First-principles data

## Y4SiGeSe2 (space group Cmmm), on the lattice of Y4SiGeTe2
r2SCAN meta-GGA results
mean distance to the nearest neighbour: 2.998 Å
mean distance from the Se site to its 6 nearest neighbours: 3.013 Å

## Ti3CrC2N2 (space group P3m1), at the lattice parameters of CrMo3C2N2
r2SCAN meta-GGA results
mean distance to the nearest neighbour: 2.105 Å
mean distance from the Ti site to its 6 nearest neighbours: 2.173 Å

## AuNaKFrTe2 (space group P3m1), at the lattice parameters of FrKAgAuTe2
r2SCAN meta-GGA results
mean distance to the nearest neighbour: 3.085 Å
mean distance from the Na site to its 3 nearest neighbours: 2.783 Å

## Al2NAs (space group Pmma), at the lattice parameters of Al2NP
HSE06+D3 results
mean distance to the nearest neighbour: 1.950 Å
mean distance from the As site to its 5 nearest neighbours: 2.430 Å

## K2NiF4-type ZrBa2O4, shear strain of +3% between the [001] and [100] directions
HSE06 hybrid DFT results
mean distance to the nearest neighbour: 2.249 Å
longest distance from Ba to its first shell of neighbours: 2.989 Å

## Ga2PdPtSc2 (space group P-6m2), at the lattice parameters of Ti2PtPdGa2
r2SCAN meta-GGA results
mean distance to the nearest neighbour: 2.590 Å
mean distance from the Sc site to its 14 nearest neighbours: 2.856 Å

## PtW3 (space group Pm-3n), at the lattice parameters of Nb3Pt
r2SCAN meta-GGA results
mean distance to the nearest neighbour: 2.661 Å
mean distance from the W site to its 14 nearest neighbours: 3.003 Å

## Pb2PtLaSi (space group I4mm), +2.4% strain along [110], no Poisson relaxation
r2SCAN meta-GGA results
mean distance to the nearest neighbour: 2.732 Å
shortest distance from Pb to its first shell of neighbours: 2.806 Å
longest distance from Pb to its first shell of neighbours: 2.962 Å